Computed values

GeSiO₄ (space group Cmmm, orthorhombic), (010) surface plane, slab thickness = 6.2 Å by HSEsol -> calculated lowest direct bandgap 3.974 eV
ZrHf (space group R3̄m, rhombohedral), (101̄0) surface plane, slab thickness = 3.6 Å by PET-OMAD-S (machine-learned potential) -> γ_surf 1.58 J/m²
CaN₂ (space group I4/mmm, tetragonal), (100) surface plane, slab thickness = 7.1 Å by r2SCAN meta-GGA -> γ_surf 0.72 J/m²
Al₃CuTi₂ (space group Cm, monoclinic) by DFT (PBE) -> DOS within ~0.2 eV of E_F 0.745 states/eV per atom
TaSiC₂ (space group P6₃mc, hexagonal), Al_Si, 1 in every 8 substituted by DFT (PBE) -> ΔE_sub -0.35 eV
AlPd₄RuI₂ (space group I4/mmm, tetragonal), V_Al (q = 0), relative to the pure elements, supercell of 32 atoms by DFT (PBE) (remark: doubtful: it includes the strain energy of another functional's geometry) -> E_form 4.05 eV
W₄Se₇S (space group R3m, rhombohedral) by r2SCAN+D3(BJ) -> volume per atom 20.3 Å³ per atom
purple plague (AuAl2) (space group Fm-3m), neutral Al interstitial, 24-atom cell, Au-rich by DFT (PBEsol) -> E_form 1.98 eV
Ga2CS (space group R3m), Sb substituting for S, 1 in 7 by PBE+D3(BJ) -> ΔE_sub 2.99 eV
Al₃InN₂P₂ (space group Pm, monoclinic) by r2SCAN meta-GGA (remark: doubtful: it includes the strain energy of another functional's geometry) -> formation enthalpy -0.70 eV per atom
GaInSSe (space group P6̄m2, hexagonal), V_Se (q = 0), 32-site supercell by HSE06@PBE -> calculated largest gap near E_F 1.046 eV, calculated E_LUMO − E_HOMO 1.046 eV
AgKCsSbCl₆ (space group F4̄3m, cubic) by DFT (PBEsol) -> electron band mass 0.35 m₀